Calculated properties

r²SCAN run on intermetallic Ti6Ru4CuRh (I4/mmm) finished: N(E) within ~0.4 eV of EF = 0.531 states/eV per atom, mixing enthalpy with respect to P4/mmm Ti3Ru2Cu and P4/mmm Ti3Ru2Rh = -7.024 meV/atom
r²SCAN run on Ta2W2SSe7 (Pm), Sc substituting for W (next to 2 S and 4 Se), 1 in 8 finished: N(E) within ~0.4 eV of EF = 0.381 states/eV per atom